First-principles data

monoclinic HfO2 (space group P21/c), Sn on Hf's site next to interstitial H, net spin 1 μB at charge 0 and 0 μB at charge -1, in a metastable form at charge 0 by DD-r2SCAN (remark: one charge is never the lowest (negative U); it has rearranged away from the named sites; one vibration describes it poorly; such barriers missed their lab check, and real ones can be far lower) -> classical capture barrier from the configuration-coordinate curves (electron capture at charge 0) 0.51 eV, Marcus capture barrier (electron capture at charge 0) 0.34 eV
SiH3(NMe2) adsorbed on Pt(111), with a quarter layer of O in fcc hollows (2×2), coverage 0.94 per nm², reacted: split into SiC2H8N (on O and Pt) and OH (with O from the surface, unbound), 2 Si-H bonds opened and 1 N-H bond formed by r2SCAN+rVV10 (remark: not checked against measurements; other products may be lower) -> reactive adsorption energy from the gas (negative if exothermic) -5.40 eV